Calculated properties

Pt(acac)2/NH₃ thermal ALD of Pt on the Pt(111) substrate with an extra H₂ step ending each cycle, doses: 10 Pa for 2 s then 100 Pa for 10 s then 100 Pa for 10 s, with 5 s purges, acac: acetylacetonate by a mean-field microkinetic model on r²SCAN+rVV10//rev-vdW-DF2 (worse than guessing on published processes) (remark: this model missed its lab check; the model has no sink for the precursor's carbon, so any that stays limits growth; no growth of Pt; that may be false, as this functional puts deposition too far uphill) => net Pt gain per ALD cycle at a substrate temperature of 100 °C 0.14 atoms/nm²